| compound | symmetry | system | functional | remark | result |
|---|---|---|---|---|---|
| CuSbSe | P213, No. 198 | As-on-Sb substitution (As_{Sb}), substituted fraction x = 1/8 | PBEsol | - | ΔE_sub 0.15 eV |
| NiVO4 | Imma, No. 74 | Sn-on-vanadium substitution (Sn_{V}), substituted fraction x = 1/6 | r2SCAN | - | net spin magnetic moment per cell 5 μ_B; highest spin magnetic moment among all atomic sites 0.890 μ_B |
| RbLaSiC4N8 | I-4 | - | DD-r2SCANH | - | computed maximum gap around the Fermi energy 7.084 eV; computed ε(lowest unoccupied) − ε(highest occupied) 7.084 eV |
| Mg2Rh5GaB2 | P4/mbm, No. 127 | Al-on-B substitution (Al_{B}), substituted fraction x = 1/8 | HSE06 | - | density of states within about 0.4 eV of the Fermi energy 0.221 states/eV per atom |
| Fe5Al8 | I-43m | Bi substituting for Fe (13-fold site), 1 in 10 | PBEsol | - | ΔE_sub 3.10 eV |
| ordered Mg0.2Cd0.8O | - | slab model of the (001) surface, about 9 Å thick, with calcium in place of the outermost cadmium | HSE06 | - | computed Eg^dir 3.178 eV |
| GdFe2B2 (100) | I4/mmm, No. 139 | thickness t = 5.4 Å | HSE06 | - | workfunction 3.82 eV |
| Chevrel-phase EuMo6Se8 | - | neutral Se-on-Mo antisite (Se_{Mo}), 30 atoms per supercell | HSE06 | - | net spin magnetic moment per cell 14.12 μ_B; highest spin magnetic moment among all atomic sites 6.896 μ_B |
| Mg4ScSe5 | I4/mmm | Ca substituting for Mg (site 2 of 2), 1 in 20 | r2SCAN+SOC | doubtful: it includes the strain energy of another functional's geometry | ΔE_sub -1.66 eV |
| AuAg4Al | Cmmm, No. 65 | neutral missing Ag atom (v_{Ag}) (site 1 of 2), 36 atoms per supercell | r2SCAN | - | mean outward relaxation of the nearest neighbours around the defect -0.057 angstrom; largest atomic shift in the host crystal 0.146 angstrom |
| Ru5Pt (11-20) | P-6m2, No. 187 | thickness t = 5.4 Å | PBEsol | - | specific surface energy 3.48 J m⁻² |
| W2As3 | C2/m, No. 12 | Li-on-W substitution (Li_{W}) (6-fold site), substituted fraction x = 1/12 | r2SCAN+rVV10 | - | density of states within about 0.4 eV of the Fermi energy 0.337 states/eV per atom |